Cu2InGaSeS3 (space group P1) by HSE06 with spin-orbit coupling where it matters, averaged at 300 K, over all directions → direction-averaged hole mass from HSE06 0.81 m0
Tl2Te3 (space group C2/c), carriers: holes by HSE06 with spin-orbit coupling where it matters, averaged at 300 K, over all directions → direction-averaged hole mass from HSE06 0.46 m0
InSiS3 (space group R-3) by HSE06 with spin-orbit coupling where it matters, averaged at 300 K, over all directions → direction-averaged hole mass from HSE06 0.91 m0
HfSe2S (space group P2_1/m) by HSE06 with spin-orbit coupling where it matters, averaged at 300 K, over all directions → direction-averaged hole mass from HSE06 1.71 m0
Cd3BeS4 (space group I-42m) by HSE06 with spin-orbit coupling where it matters, averaged at 300 K, over all directions → direction-averaged hole mass from HSE06 0.94 m0
Ga2GeTe4 (space group I-4) by HSE06 with spin-orbit coupling where it matters, averaged at 300 K, over all directions → direction-averaged hole mass from HSE06 0.58 m0
Y2Se3 (space group Fddd) by HSE06 with spin-orbit coupling where it matters, averaged at 300 K, over all directions → direction-averaged hole mass from HSE06 0.71 m0
RuGa2 (space group Fddd) by HSE06 with spin-orbit coupling where it matters, averaged at 300 K, over all directions → direction-averaged hole mass from HSE06 0.19 m0
AgCu3Al4Se8 (space group P1) by HSE06 with spin-orbit coupling where it matters, averaged at 300 K, over all directions → direction-averaged hole mass from HSE06 0.87 m0
Ge-III by HSE06 with spin-orbit coupling where it matters, averaged at 300 K, over all directions → direction-averaged hole mass from HSE06 0.29 m0; vs observed: Ge (Fd-3m): hole mass 0.34 m_e (density-of-states, split-off band included)
InGa7As8 (space group F-43m) by HSE06 with spin-orbit coupling where it matters, averaged at 300 K, over all directions → direction-averaged hole mass from HSE06 0.41 m0
Cu2GaBSe4 (space group I-4) by HSE06 with spin-orbit coupling where it matters, averaged at 300 K, over all directions → direction-averaged hole mass from HSE06 0.67 m0
TlAgS (space group Pnma) by HSE06 with spin-orbit coupling where it matters, averaged at 300 K, over all directions → direction-averaged hole mass from HSE06 0.71 m0
HgCd3S4 (space group P-43m) by HSE06 with spin-orbit coupling where it matters, averaged at 300 K, over all directions → direction-averaged hole mass from HSE06 0.90 m0
BaAs2 (space group Pc) by HSE06 with spin-orbit coupling where it matters, averaged at 300 K, over all directions → direction-averaged hole mass from HSE06 1.55 m0
pyrite-type RuS2 (space group Pa-3) by HSE06 with spin-orbit coupling where it matters, averaged at 300 K, over all directions → direction-averaged hole mass from HSE06 2.34 m0
Pb2Te5 (space group P1) by HSE06 with spin-orbit coupling where it matters, averaged at 300 K, over all directions → direction-averaged hole mass from HSE06 0.41 m0
zincblende GeC (space group F-43m) by HSE06 with spin-orbit coupling where it matters, averaged at 300 K, over all directions → direction-averaged hole mass from HSE06 0.57 m0
AgCd2GaSe4 (space group Cm) by HSE06 with spin-orbit coupling where it matters, averaged at 300 K, over all directions → direction-averaged hole mass from HSE06 0.53 m0
Cu2InAlTe2Se2 (space group C2) by HSE06 with spin-orbit coupling where it matters, averaged at 300 K, over all directions → direction-averaged hole mass from HSE06 0.44 m0
CdInSbTe (space group Pmn2_1), carriers: holes by HSE06 with spin-orbit coupling where it matters, averaged at 300 K, over all directions → direction-averaged hole mass from HSE06 0.33 m0
AgAl3As2Se2 (space group P-4m2) by HSE06 with spin-orbit coupling where it matters, averaged at 300 K, over all directions → direction-averaged hole mass from HSE06 0.92 m0
CdAl4Sb4S (space group I-4) by HSE06 with spin-orbit coupling where it matters, averaged at 300 K, over all directions → direction-averaged hole mass from HSE06 0.75 m0
CaCd2P2 (space group P-3m1) by HSE06 with spin-orbit coupling where it matters, averaged at 300 K, over all directions → direction-averaged hole mass from HSE06 0.56 m0
TlHoTe2 (space group R-3m) by HSE06 with spin-orbit coupling where it matters, averaged at 300 K, over all directions (remark: without spin-orbit coupling) → direction-averaged hole mass from HSE06 0.20 m0
Tl2MgSnSe4 (space group I-42m) by HSE06 with spin-orbit coupling where it matters, averaged at 300 K, over all directions → direction-averaged hole mass from HSE06 0.46 m0
ZnGeAsP (space group Cc) by HSE06 with spin-orbit coupling where it matters, averaged at 300 K, over all directions → direction-averaged hole mass from HSE06 0.36 m0
CuAu-I ordered InGaAs2 by HSE06 with spin-orbit coupling where it matters, averaged at 300 K, over all directions → direction-averaged hole mass from HSE06 0.32 m0
AlGeTe (space group R-3m), carriers: holes by HSE06 with spin-orbit coupling where it matters, averaged at 300 K, over all directions → direction-averaged hole mass from HSE06 0.32 m0
AgCuInGaTe4 (space group I-4) by HSE06 with spin-orbit coupling where it matters, averaged at 300 K, over all directions → direction-averaged hole mass from HSE06 0.42 m0
Ba2MgAsP (space group Cmc2_1) by HSE06 with spin-orbit coupling where it matters, averaged at 300 K, over all directions → direction-averaged hole mass from HSE06 0.75 m0
GaAlAsP (space group R3m) by HSE06 with spin-orbit coupling where it matters, averaged at 300 K, over all directions → direction-averaged hole mass from HSE06 0.51 m0